Computed values

| Formula | System | Method | Remark | Result |
|---|---|---|---|---|
| CCHCCHCH(C)O(ads) on Ru(10-15) | - | optB88-vdW//rev-vdW-DF2 | the same calculation in rev-vdW-DF2 missed its lab check | formation energy referenced to gas-phase CH4, H2O and H2 6.07 eV |
| MoO(OH)I2(ads) on Mo(321) | - | rev-vdW-DF2 | this method missed its lab check; a bond is so stretched that an adsorbate may be little more than its pieces; some starts fell apart, so it may be short-lived | reaction energy to form it from solid molybdenum and gaseous HI, H2O and H2 -7.67 eV |
| CF3(ads) on Rh(111) | - | r2SCAN+rVV10//rev-vdW-DF2 | the same calculation in rev-vdW-DF2 missed its lab check; the slab's lower magnetic state isn't used | formation energy referenced to gas-phase HF, CH4 and H2 2.00 eV |
| peroxide-type STH defect (q = +2) in a-InGaZnO4 (low density, 5.24 g cm⁻³) | on atoms within a few Å of an O site at the top of the valence band, originally bonded to In at 2.06 Å, In at 2.08 Å, In at 2.09 Å, Fermi level at the conduction band minimum, against the perfect film | DD-PBE0 | a learned potential made the glass; not checked against measurements, and a related check on crystals missed; one site in one model; includes a lasting rearrangement of the glass | charged-state formation energy (q = +2) 4.34 eV |
| CCHCHCCHC(ads) on Ir(111) | - | r2SCAN+rVV10//rev-vdW-DF2 | the same calculation in rev-vdW-DF2 missed its lab check | formation energy referenced to gas-phase CH4 and H2 6.45 eV |